Computed values

## orthorhombic AgAlO2, (010) facet, 6.9 Å film
r2SCAN results
ionization potential: 6.0 eV

## LiC in Immm, (010) facet, 7.2 Å film
PBEsol results
ionization potential: 6.2 eV

## ordered Mg0.25Cd0.5Zn0.25S in P3m1, (11-20) facet, 6.0 Å film
HSE06@PBE results
ionization potential: 6.8 eV

## TiRhCl6 in C2, 2D form, 2 layers
PBE+D3(BJ) results
ionization potential: 5.4 eV

## Ba2ZrS4 in I4/mmm, (100) surface, 9.9 Å film
HSE06@PBE results
ionization potential: 5.2 eV

## WMoTe4 in Cm, sheet, 2 layers
r2SCAN results
remark: doubtful
ionization potential: 4.9 eV

## Sb2STe2 in C2/m, (010) facet, 4.1 Å film
PBE results
ionization potential: 5.2 eV

## wurtzite BN, (10-10) facet, 13.2 Å film
RPBE results
ionization potential: 6.4 eV